- La6PtCl11 [C2/m, #12]: r2SCAN+rVV10 mean net atomic charge of La from Bader analysis 1.82 e, mean net atomic charge of Pt from Bader analysis -2.46 e, mean net atomic charge of Cl from Bader analysis -0.77 e
- CaYAgSe2S [Cmcm, #63]: DFT-r2SCAN mean net atomic charge of Ag from Bader analysis 0.14 e, mean net atomic charge of Ca from Bader analysis 1.56 e, mean net atomic charge of Y from Bader analysis 1.97 e, mean net atomic charge of Se from Bader analysis -1.21 e, mean net atomic charge of S from Bader analysis -1.24 e
- PaHSeBr [R3m, #160]: r2SCAN+rVV10 mean net atomic charge of Pa from Bader analysis 2.11 e, mean net atomic charge of H from Bader analysis -0.57 e, mean net atomic charge of Se from Bader analysis -0.94 e, mean net atomic charge of Br from Bader analysis -0.60 e
- Ni4Rh4Cu [I4/mmm]: DFT-r2SCAN mean net atomic charge of Ni from Bader analysis 0.13 e, mean net atomic charge of Rh from Bader analysis -0.17 e, mean net atomic charge of Cu from Bader analysis 0.16 e
- TaFe6Al5 [P2/m, #10]: DFT-r2SCAN mean net atomic charge of Ta from Bader analysis 0.81 e, mean net atomic charge of Fe from Bader analysis -1.46 e, mean net atomic charge of Al from Bader analysis 1.59 e
- C3H9N3O2 [P2_12_12_1, #19]: r2SCAN+rVV10 mean net atomic charge of C from Bader analysis 1.30 e, mean net atomic charge of H from Bader analysis 0.30 e, mean net atomic charge of O from Bader analysis -1.29 e, mean net atomic charge of N from Bader analysis -1.35 e
- Y10Al3Bi3 [P-62m, #189]: DFT-r2SCAN mean net atomic charge of Y from Bader analysis 1.30 e, mean net atomic charge of Al from Bader analysis -2.26 e, mean net atomic charge of Bi from Bader analysis -1.98 e
- RbTlGeSe2S [C2/m, #12]: r2SCAN+rVV10 mean net atomic charge of Rb from Bader analysis 0.82 e, mean net atomic charge of Tl from Bader analysis 0.56 e, mean net atomic charge of Ge from Bader analysis 1.18 e, mean net atomic charge of Se from Bader analysis -0.83 e, mean net atomic charge of S from Bader analysis -0.90 e